Computed values

| Crystal | Space group | Case | Method | Workfunction [eV] | experiment |
|---|---|---|---|---|---|
| hexagonal NbCo3 | P6_3/mmc, No. 194 | (0001) facet, 6.2-Å-thick slab | DFT-PBE | 4.93 | - |
| NiSi | Pmmn | (010) surface, 8.1 Å film | DFT-r2SCAN | 4.95 | NiSi (Pnma): work function 4.82 eV |
| tetragonal In2AlNSb2 | I-4m2, No. 119 | (100) facet, 4.1-Å-thick slab | DFT-r2SCAN | 4.39 | - |
| C1b NiMnSb | - | (110) facet, 10.4-Å-thick slab | DFT-PBE | 4.46 | - |
| VMoN2 | P-3m1 | (10-10) surface, 9.6 Å film | DFT-PBEsol | 4.43 | - |
| Co | Fm-3m | (110) surface, 11.0 Å film | DFT-PBEsol | 4.53 | Co (fcc, Fm-3m): work function 5 eV |
| NbMn | Cmmm | (010) surface, 9.0 Å film | DFT-PBE | 4.31 | - |
| rhombohedral Nb4C3 | R3m, No. 160 | (11-20) facet, 7.8-Å-thick slab | DFT-PBEsol | 3.78 | - |